Calculations on Sb substituting for S (site 1 of 4) in 6R-TaS2 in R3m (1 in 16) with rVV10 (remark: doubtful: the cells may differ in a second way, such as a distortion that only some of them made, so their differences needn't come from the stated change) yield a substitution energy of 2.20 eV. Calculations on As-site Si (site 3 of 5) in In₃Al₃PAs₅ in Pm (1 in 10) with MACE-MPA-0+D3(BJ) (machine-learned potential) yield a substitution energy of 1.28 eV. With DFT-r2SCAN, we obtain for Ti-site Sb in MAX-phase Ti₂GaN (1 in 16) a substitution energy of 5.06 eV. With r²SCAN+SOC, we obtain for P-site Sb in WZ indium monophosphide (1 in 18) (remark: doubtful: it includes the strain energy of another functional's geometry) a substitution energy of 0.63 eV. Calculations on As-site Pb in Nb₃AsSe₃ in P6₃/m (1 in 4) with DFT-PBEsol yield a substitution energy of 2.90 eV. Calculations on Se-site I (site 1 of 2) in scandium monoselenide in P6₃/mmc (1 in 16) with mBEEF (remark: doubtful: it includes the strain energy of another functional's geometry) yield a substitution energy of 2.75 eV. Calculations on Ba-site La in Ba₂AuGa₃Al₄ in P4̄m2 (1 in 8) with rMS-RPBEl (remark: doubtful: it includes the strain energy of another functional's geometry) yield a substitution energy of -0.76 eV. With PET-OMAD-S (machine-learned potential), we obtain for Nb-site Sb in Zr₃NbC₂N₂ in P6̄m2 (1 in 4) a substitution energy of 6.63 eV. Calculations on Cu substituting for Ir (11-fold site) in Ir3Si2 in P-3m1 (1 in 18) with MACE-MPA-0 (machine-learned potential) yield a substitution energy of 1.26 eV. Calculations on Ti substituting for As in Ag2VAsO6 in P-1 (1 in 4) with r²SCAN+D3(BJ)-ATM (remark: doubtful: it includes the strain energy of another functional's geometry) yield a substitution energy of -4.07 eV. Calculations on Ca-site Sr in CaAgZn₄ in F4̄3m (1 in 4) with r²SCAN+SOC yield a substitution energy of 0.45 eV. With MACE-MPA-0 (machine-learned potential), we obtain for Si-site Bi (9-fold site) in pentatantalum trisilicide in Fmmm (1 in 12) a substitution energy of 4.63 eV. With vdW-DF-cx, we obtain for O-site Se (site 1 of 4) in zinc orthosilicate-V in Imma (1 in 16) (remark: doubtful: it includes the strain energy of another functional's geometry) a substitution energy of 5.71 eV. Calculations on Sn-site Bi in GeSi₅C₅Sn in Pm (1 in 4) with DFT-HSE06 (remark: doubtful: it includes the strain energy of another functional's geometry) yield a substitution energy of 2.69 eV. Calculations on Co substituting for Au in NbAu2 in P6/mmm (1 in 18) with TPSS (remark: doubtful: it includes the strain energy of another functional's geometry) yield a substitution energy of 0.27 eV. Calculations on Ge substituting for P (site 3 of 4) in In4P2AsSb in Cm (1 in 8) with vdW-DF2 (remark: doubtful: it includes the strain energy of another functional's geometry) yield a substitution energy of 0.93 eV. Calculations on Sc-site In in Y₄ScS₄ in I4/m (1 in 4) with r²SCAN+SOC yield a substitution energy of 2.06 eV. Calculations on Zn-site Cu in RbZnInAs₂ in C2/m (1 in 6) with DFT-HSE06 (remark: doubtful) yield a substitution energy of 0.97 eV. Calculations on As-site Pb in TaNb₅AsP₅ in P1 (1 in 4) with DFT-HSE06 yield a substitution energy of 3.88 eV. With DFT-HSE06, we obtain for Ta-site W in TaZn₃ in P4/mmm (1 in 8) a substitution energy of 1.09 eV. With DFT (LDA), we obtain for N-site Cl in Mg₃AuN in Pm3̄m (1 in 8) (remark: doubtful: it includes the strain energy of another functional's geometry) a substitution energy of 2.84 eV. With r²SCAN+rVV10, we obtain for Te-site Cl in Ti₅Te₄ in I4/m (1 in 12) (remark: doubtful: it includes the strain energy of another functional's geometry) a substitution energy of 0.08 eV. With DFT-r2SCAN, we obtain for Hg substituting for Zn in Sr2PtZn in Amm2 (1 in 6) a substitution energy of -0.32 eV. With DFT-r2SCAN, we obtain for Ir-site Pd in Ir₂CuZn₅ in I4/mmm (1 in 8) a substitution energy of -0.51 eV.